Computed values

formula & space group & case & theory & remark & result \\
\hline
VMnCoNi & Pmmm & - & r2SCAN meta-GGA & doubtful: it relaxed to a cell whose proportions differ from the given one's by over 8% & electronic DOS in a window of about ±0.2 eV centered on the Fermi energy 0.571 states/eV per atom; average band velocity magnitude at EF 3.236 10⁵ m/s; spin polarization near the Fermi level -82.76 %; maximum local spin moment 3.262 μ_B; orbital moment m_orb of the most strongly magnetic element 0.015 μ_B \\
CaLaFe4Ge4 & No. 123 & - & MACE-MPA-0 (machine-learned potential) & doubtful: it relaxed to a cell whose proportions differ from the given one's by over 8% & modulus of rigidity (Hill average) 33.28 GPa; E_Hill 86.89 GPa; elastic stiffness coefficient c11 118.2 GPa; elastic stiffness coefficient c12 44.16 GPa; elastic stiffness coefficient c13 64.23 GPa; elastic stiffness coefficient c33 89.44 GPa \\
TaW7 & No. 12 & -0.8% axial strain in the [100] direction & DFT (PBEsol) & - & electronic DOS in a window of about ±0.2 eV centered on the Fermi energy 0.386 states/eV per atom; total energy per atom referenced to zero strain 1.109 meV per atom; σ_uniaxial (tensile > 0) -2.792 GPa \\
LaPd6Pb & No. 123 & - & DFT (PBEsol) & - & calculated bandgap energy 0.00 eV \\
ordered InP0.6Sb0.4 & No. 44 & +4.5% (001) biaxial strain & r2SCAN meta-GGA & - & mean atomic volume 30.2 A^3/atom \\
HfO2 & No. 31 & under +1.12% shear between [100] and [010] & DFT (PBEsol) & doubtful & average electron effective mass 1.11 m0 \\
Nb4TiC3 & No. 194 & - & MACE-MPA-0 (machine-learned potential) & - & mean atomic volume 13.3 A^3/atom \\
Ru2RhNiAl4 & No. 99 & - & PET-OMat-S (machine-learned potential) & without LO-TO splitting & maximum zone-center phonon frequency (no LO-TO splitting) 374 cm-1 \\
LiLaTe2 & No. 166 & - & DFT (PBEsol) & - & average electron effective mass 0.38 m0 \\
MgHf4N5 & No. 87 & - & DFT (PBEsol) & - & electronic DOS in a window of about ±0.2 eV centered on the Fermi energy 0.207 states/eV per atom \\
PdAu2Zn5 & No. 139 & under an applied pressure of 12 GPa & OFR2 & - & electronic DOS in a window of about ±0.2 eV centered on the Fermi energy 0.209 states/eV per atom \\
Cr2ZrTi2CO4 & Imm2 & - & r2SCAN meta-GGA & doubtful & enthalpy of formation -1.89 eV/atom \\